First-principles data

We ran r2SCAN on Se substituting for Te (next to 6 Pb) in Pb2SnSTe2 (space group P3m1) (1 in 8) (remark: doubtful: the cells may differ in a second way, such as a distortion that only some of them made, so their differences needn't come from the stated change) and found that its lattice constant c is 10.89 Å and its volumetric strain based on volume per atom is -1.755 %.
We ran MS-PBEl on Pd₃W(100) (space group No. 59) (9.0-Å-thick slab) and found that its average DOS within approximately ±0.2 eV of the Fermi level is 0.814 states/eV per atom.
We ran r2SCAN on a neutral Ge antisite on the Co site (Ge_Co) in CoGeIrTi (space group No. 119) (simulation box of 32 atoms) and found that its mean outward NN displacement Δr around the defect is 0.054 Å and its maximum host-atom displacement is 0.123 Å.
We ran PET-MAD-S 1.6 (machine-learned potential) on AgSr₂(101) (space group No. 140) (7.9-Å-thick slab) and found that its surface energy σ is 0.5 J/m².
We ran PBEsol on a (001)-oriented film of HfNiSc (~8 Å thick, indexed on the ordered crystal's axes) and found that its E_vac − EF is 3.1 eV.
We ran vdW-DF-cx on a neutral Ni-site vacancy (V_Ni) in GaMgNiRu (space group No. 216) (simulation box of 32 atoms) and found that its average DOS within approximately ±0.4 eV of the Fermi level is 0.509 states/eV per atom.
We ran PBEsol+DMFT on InMgRhZr(110) (space group No. 216) (4.6-Å-thick slab) and found that its largest persistent d-electron local moment in the paramagnet is 0.057 μ_B, its maximum short-time (τ = 0) d-shell moment is 1.201 μ_B and its quasiparticle mass enhancement 1/Z is 1.026.
We ran PBEsol on the (100) surface of Hf6CN5 (space group C2/m) (6.8 Å film) and found that its average DOS within approximately ±0.2 eV of the Fermi level is 0.251 states/eV per atom.